We ran r²SCAN on a substitutional Ag impurity at the Si site in β-silicon nitride (spin magnetic moments of 2 and 1 μB in charge states -1 and -2, respectively) (remark: such energies were too low in their lab check) and found that its photon energy of vertical emission on electron capture at charge -1, if radiative is 2.93 eV, its vertical photoionisation energy for electron release from charge state -2 is 3.98 eV, its classical (Franck-Condon) emission energy for radiative hole capture at charge -2 is 1.01 eV and its vertical excitation energy from the VBM to the defect level, initial charge state -1 is 2.06 eV.